Computed values

Crystal & Symmetry & Case & Theory & Theoretical energy band gap [eV] & measured \\
\hline
orthorhombic rubidium potassium scandium fluoride RbKScF$_{5}$ & Pmmm & - & HSE06 & 8.45 & - \\
trigonal Pt$_{7}$Ni$_{2}$ intermetallic & P$\bar{3}$1m & - & vdW-DF-cx & 0.00 & - \\
cubic TiCo$_{2}$In intermetallic & Fm$\bar{3}$m & - & OFR2 & 0.00 & - \\
Mg2HfZr7Zn2 & I4mm & +1% uniaxial strain along [001] & PBEsol & 0.00 & - \\
rhombohedral Ga$_{2}$In$_{3}$P$_{2}$Sb$_{3}$ & R3m & +0.5% uniaxial strain along [0001] & HSE06 & 0.00 & - \\
tetragonal Zn$_{4}$GeSe$_{5}$ & I4 & - & HSE06 & 1.40 & - \\
monoclinic hafnium tin oxide HfSnO$_{4}$ & C2/c & -0.75% biaxial strain in the (100) plane & r²SCAN & 3.97 & - \\
monoclinic BaAuNaTeSe & P2 & -2.4% uniaxial strain along [010], other dimensions held & M05-2X & 5.01 & - \\
trigonal cesium hexachloroplumbate(IV) (Cs$_{2}$PbCl$_{6}$) & P$\bar{3}$m1 & - & HSE06 & 2.74 & - \\
hexagonal AlCu intermetallic & P6/mmm & +2.4% uniaxial strain along [1-100] & HSE06 & 0.00 & unstrained AlCu (C2/m): band gap 0 eV (metallic, no gap) \\
monoclinic Pb$_{2}$K$_{4}$S$_{2}$TeSe & Pm & - & PBEsol & 1.18 & - \\
ZrCuAg2 & I-4m2 & - & PBEsol & 0.00 & - \\
monoclinic Ta$_{4}$Ni$_{5}$Ir$_{3}$ intermetallic & C2/m & - & HSE06 & 0.00 & - \\
cubic MnPd$_{2}$In intermetallic & Fm$\bar{3}$m & -0.75% biaxial strain in the (001) plane & HSE06 & 0.00 & - \\
monoclinic TiGe$_{3}$O$_{8}$ & C2/m & on the lattice of SnGe3O8 & HSE06 & 3.39 & - \\
rhombohedral YCsSeTe & R3m & - & evGW0@r2SCAN & 2.91 & - \\
A15 InNb$_{3}$ & - & - & HISS & 0.00 & band gap 0 eV (a metal, no gap) \\
LaRu2SiP & I4mm & - & HISS+SOC & 0.00 & - \\
Zn6Te5S & Cm & -1% biaxial strain in the (001) plane & M05-2X & 4.45 & - \\
tetragonal lanthanum iridium arsenide LaIrAs & I4$_{1}$md & +2% biaxial strain in the (100) plane, other dimensions held & HSE06 & 0.00 & unstrained LaIrAs (I41md): band gap 0 eV (a metal, no gap) \\
3C-germanium carbide & - & - & HSE06 & 2.39 & - \\
rhombohedral tin silicide SnSi$_{3}$ & R$\bar{3}$m & +3% biaxial strain in the (0001) plane & HSE06 & 0.55 & - \\
ScInN2 & Pmmn & at 2 GPa & HSE06 & 2.96 & - \\
tetragonal Li$_{2}$HfZn$_{3}$ intermetallic & P4/mmm & - & HISS & 0.00 & - \\